r2SCAN with HSE06 band edges run on ordered Ga0.25Al0.75P in P-43m, no. 215, In dopant on a Ga site, alloy with ordered site occupancies finished: stable dopant charge state q (the only one) = 0.00 e
r2SCAN with HSE06 band edges run on ordered In0.25Al0.75As in P-43m, no. 215, Er dopant on an Al site, alloy with ordered site occupancies finished: stable dopant charge state q (the only one) = 0.00 e
DD-RSH-CAM run on luzonite Ga0.75Al0.25As in P-43m, no. 215, Gd dopant on an Al site, alloy with ordered site occupancies finished: stable dopant charge state q (the only one) = 0.00 e
HSE run on cubic yttrium oxide, Sc dopant on an Y site, Wyckoff 8a site, 6-fold coordinated by O, mean neighbour distance 2.28 Å (remark: a further charge may be stable) finished: stable dopant charge state q (the only one) = 0.00 e
r2SCAN+rVV10 with HSE06 band edges run on ordered Mg0.75Cd0.25Te in P-43m, no. 215, Li at an interstitial site, alloy with ordered site occupancies (remark: the carriers may be the host's own; a lower state may be missing; a further charge may be stable) finished: stable dopant charge state q (the only one) = 1 e
r2SCAN with HSE06 band edges run on Si2ON2 in Cmc21, interstitial Ar (remark: the carriers may be the host's own; a lower state may be missing; a further charge may be stable) finished: stable dopant charge state q (the only one) = 0.00 e
DD-RSH-CAM run on ordered AlSb0.125As0.875 in F-43m, no. 216, Ga dopant on an Al site, ordered alloy, 16e site, 3 As + 1 Sb neighbours at a mean 2.49 Å finished: stable dopant charge state q (the only one) = 0.00 e
DD-RSH-CAM run on ordered Ga0.75Al0.25P in P-43m, no. 215, B dopant on an Al site, alloy with ordered site occupancies finished: stable dopant charge state q (the only one) = 0.00 e